trigonal La7YCo3 in #143, Y_La[0] defect (site 3 of 3), 33-atom cell / DFT (LDA) / density of states within about 0.4 eV of the Fermi level: 1.112 states/eV per atom
trigonal tantalum disilicide in #153, Ir_Ta defect, 1 in 9 / optB86b-vdW / density of states within about 0.4 eV of the Fermi level: 0.278 states/eV per atom
tetragonal Sc2HfZr4Ti in #123, He_i[0] defect, 32-atom cell / DFT-r2SCAN / density of states within about 0.4 eV of the Fermi level: 1.302 states/eV per atom
orthorhombic vanadium monoboride in #62, Vac_B[0] defect, 32-atom cell / DFT-HSE06 / density of states within about 0.4 eV of the Fermi level: 0.283 states/eV per atom